Computed values

HSE run on cubic scandium oxide (Ia-3, #206), palladium interstitial (Pd_i) finished: nearest-neighbor Pd-O distance (charge state +4) = 1.99 Å, nearest-neighbor Pd-O distance (charge state +3) = 2.02 Å, nearest-neighbor Pd-O distance (charge state +2) = 2.17 Å, nearest-neighbor Pd-O distance (charge state +1) = 2.17 Å, nearest-neighbor Pd-O distance (charge state 0) = 2.15 Å